4H-carborundum, complex formed by silicon-site aluminum and carbon-site fluorine (AlSi–FC), 4H polytype, charge +1, spin 1/2, on the hexagonal site of Si and the quasi-cubic site of C, about Cs symmetry, nucleus: Si with 3 C at 1.83 to 1.85 Å, with the most spin, mean of 2 alike by HSE06 (remark: this charge is never the stable one) → net spin on the atom (in its Voronoi cell) 0.238 electrons, net s spin on the atom (in its PAW sphere) 0.013 electrons, net p spin on the atom (in its PAW sphere) 0.098 electrons, net d spin on the atom (in its PAW sphere) 0.002 electrons
ferroelectric orthorhombic hafnium(IV) oxide, complex formed by hafnium-site aluminum and a hydrogen interstitial defect (Al_{Hf}–H_{i}), charge +1, spin 1/2, about C1 symmetry, nucleus: Hf with 7 O at 2.04 to 2.23 Å, 2.04 Å from the atom with the most spin by PBEsol on HSE06 geometries (remark: a lower, rearranged state exists; the electron may be partly the host's own) → net spin on the atom (in its Voronoi cell) -0.011 electrons